First-principles data

ScTi4N5 (#12) was studied in r²SCAN, where its intrinsic resistivity at 300 K equals 26.8 micro-ohm cm.

SrSn3Se4(11-23) (#160) was studied in r²SCAN, where its surface energy per unit area equals 0.29 J/m^2.

Within r2SCAN+rVV10, Ti3Cu2O (#213) is found to have a density of 6.38 g/cc, an energy relative to the most stable decomposition products of 38 meV per atom, an E_coh per atom of 5.36 eV atom⁻¹ and an electronic DOS g(EF) of 0.68 per eV per atom.

Ag2AlBSe4 (I-4) was studied in AMSET without the carriers' screening of phonons (r2SCAN's bands fitted to HSE06's, with spin-orbit coupling), where its n-type carrier mobility at 600 K computed with AMSET equals 133 cm² V⁻¹ s⁻¹, its Seebeck coefficient calculated with AMSET at 600 K and an electron concentration of 10¹⁹ cm⁻³ equals -175 μV K⁻¹, its electron drift mobility along the second-best axis at T = 600 K from AMSET equals 126 cm² V⁻¹ s⁻¹, its 1/τ_POP (electrons, pure crystal, 600 K) equals 65.1 per ps, its relative contribution of polar optical phonons to electron scattering in the pure crystal at 600 K equals 90 % and its AMSET n-type conductivity at 600 K for n = 10¹⁹ cm⁻³ equals 158 S/cm.

Within Boltzmann equation in the hybrid HSE06, Zn2GeSiP4 (#82) (temperature: 300) is found to have a direction-averaged lattice thermal conductivity κ_lat at 300 K from the HSE06 phonon BTE of 30.20 W/(m K), a lowest principal lattice thermal conductivity (LTC) at 300 K from an HSE06 phonon BTE calculation of 29.70 W/(m K), a max/min LTC anisotropy at 300 K (DFT-HSE06 + BTE) of 1.03, a mean relative phonon linewidth at 300 K (BTE, HSE06) of 0.72 % and an off-diagonal fraction κOD/κL at 300 K from phonon Boltzmann transport at the HSE06 level of 0.29 %.

Sc4S3 (#221) was studied in r2SCAN, from the optical spectrum, where its plasma frequency of the conduction electrons equals 4.22 eV.

BeHgSi2As4(100) (#82) was studied in r²SCAN, where its valence band maximum below the vacuum level equals 5.13 eV.

CoNi3Ga (#166) was studied in r²SCAN, where its density equals 9.12 g/cc, its energy relative to the most stable decomposition products equals 131 meV per atom, its E_coh per atom equals 4.40 eV atom⁻¹ and its electronic DOS g(EF) equals 0.77 per eV per atom.